Calculated properties

compound	system	method	remark	log10 γ (reaction probability per gas-phase collision with the surface, no blocking by the layer, 300 °C)
reaction Ru(tmm)(CO)3* → Ru(CH2C(CH)CH2)(CO)3* + H* on Ru(10-15) precovered with 11.8 H per nm²	1.69 nm² cell, tmm: trimethylenemethane	harmonic transition-state theory on rev-vdW-DF2	this method missed its lab check on clean surfaces' barriers; may be too fast, as any rise to the separated fragments isn't counted	0.0
transfer of one oxygen atom from HCHO* to the surface, leaving CH2*, on Ir(111) initially covered with 1.9 EtCp groups/nm²	1.61 nm² cell	harmonic transition-state theory on r²SCAN+rVV10//rev-vdW-DF2	the same calculation in rev-vdW-DF2 missed its lab check on clean surfaces' barriers; any barrier to entering the layer is left out	-2.2